{"compound": "NaKH2Te2", "space_group": "Pm", "method": "PBE", "mean electron effective mass [m_e]": 0.30}
{"compound": "CdScInO4", "space_group": "R3m", "system": "-1.5% uniaxial strain along [0001]", "method": "r2SCAN", "mean electron effective mass [m_e]": 0.27}
{"compound": "Ge3Si3N8", "space_group": "P-6", "system": "+1.5% biaxial strain in the (0001) plane", "method": "PBE", "mean electron effective mass [m_e]": 0.35}
{"compound": "Nb2Li16N8O", "space_group": "R-3", "method": "PBE", "mean electron effective mass [m_e]": 1.02}
{"compound": "ScAlO3", "space_group": "R32", "method": "LDA", "mean electron effective mass [m_e]": 1.79}
{"compound": "Ga2AlN3", "space_group": "Fmm2", "method": "r²SCAN+rVV10", "mean electron effective mass [m_e]": 0.21}
{"compound": "SnCsClI2", "space_group": "Pmmm", "system": "-1.5% uniaxial deformation along [010]", "method": "revPBE", "mean electron effective mass [m_e]": 0.80}
{"compound": "CdPt3O6", "space_group": "Cmmm", "system": "with the lattice vectors of Pt3ZnO6", "method": "AM05", "remark": "doubtful: the gap is so narrow that the bands may be inverted", "mean electron effective mass [m_e]": 1.48}
{"compound": "dipotassium sodium aluminum hexafluoride", "space_group": "Fm-3m", "method": "WC", "mean electron effective mass [m_e]": 0.54}
{"compound": "ZnCdGaIn3O8", "space_group": "R3m", "method": "r2SCAN", "mean electron effective mass [m_e]": 0.21}
{"compound": "CSi3O8", "space_group": "P3m1", "method": "AM05", "remark": "doubtful", "mean electron effective mass [m_e]": 0.69}
{"compound": "Ti2GeO6", "space_group": "C222", "method": "PBE", "remark": "doubtful", "mean electron effective mass [m_e]": 1.58}
{"compound": "Zn3MgS2Se2", "space_group": "P3m1", "system": "uniaxial ε_[1-100] = +3%, ε_⊥ = 0", "method": "PBEsol", "mean electron effective mass [m_e]": 0.14}
{"compound": "Ga3InSe2S2", "space_group": "P3m1", "system": "at 1 GPa", "method": "PBE+D3(BJ)", "mean electron effective mass [m_e]": 0.14}
{"compound": "α-quartz germanium oxide", "system": "+1.5% uniaxial deformation along [1-100]", "method": "PBE", "mean electron effective mass [m_e]": 0.43}
{"compound": "RbCsH2", "space_group": "R-3m", "method": "r²SCAN+D3(BJ)", "mean electron effective mass [m_e]": 0.49}
{"compound": "SnSi4C5", "space_group": "I-4m2", "system": "+3.6% shear strain between [100] and [001]", "method": "PBEsol+D3", "mean electron effective mass [m_e]": 0.29}
{"compound": "TiHfSr2O6", "space_group": "Pmm2", "method": "r2SCAN", "mean electron effective mass [m_e]": 1.34}
{"compound": "sodium orthostannate", "space_group": "P-1", "system": "-2% uniaxial deformation along [001]", "method": "PBE", "mean electron effective mass [m_e]": 0.38}
{"compound": "Ti3ZrO8", "space_group": "P-4m2", "system": "biaxially strained by -2.4% in the (110) plane", "method": "GLLB-SC", "mean electron effective mass [m_e]": 0.90}
{"compound": "HgCdPCl", "space_group": "Pmm2", "system": "biaxially strained by -1.2% in the (010) plane", "method": "r²SCAN+rVV10", "mean electron effective mass [m_e]": 0.19}
{"compound": "CuBiBr2I2", "space_group": "P2/m", "system": "at 3 GPa", "method": "vdW-DF-C09", "mean electron effective mass [m_e]": 0.38}
{"compound": "ZnN4H8Br2", "space_group": "C2/m", "system": "biaxially strained by -1% in the (001) plane", "method": "PBEsol", "mean electron effective mass [m_e]": 0.58}
{"compound": "Si5GeN8", "space_group": "Pm", "system": "biaxially strained by +3% in the (001) plane", "method": "PBE", "mean electron effective mass [m_e]": 0.45}
{"compound": "Al5P2As3", "space_group": "Imm2", "system": "with the lattice vectors of Ga5P2As3", "method": "PBEsol", "remark": "doubtful", "mean electron effective mass [m_e]": 0.31}
{"compound": "CuBiF4", "space_group": "R-3m", "method": "PBE", "mean electron effective mass [m_e]": 0.92}
{"compound": "Zr2TiHfO8", "space_group": "P-42m", "system": "+1.5% uniaxial deformation along [001]", "method": "r2SCAN", "remark": "doubtful", "mean electron effective mass [m_e]": 2.38}
{"compound": "ZnB2I8", "space_group": "P-3m1", "method": "PBE+D3(BJ)", "mean electron effective mass [m_e]": 0.60}
{"compound": "K2SrC2O6", "space_group": "R-3m", "method": "r2SCAN", "mean electron effective mass [m_e]": 0.66}
{"compound": "Pb4SSe3", "space_group": "Pmm2", "method": "GLLB-SC", "remark": "doubtful", "mean electron effective mass [m_e]": 0.19}
{"compound": "CsHgAs3O6", "space_group": "R3", "system": "+1% biaxial strain in the (0001) plane", "method": "r2SCAN", "mean electron effective mass [m_e]": 1.09}
{"compound": "BaAl2ZrO6", "space_group": "R32", "method": "LDA", "mean electron effective mass [m_e]": 1.14}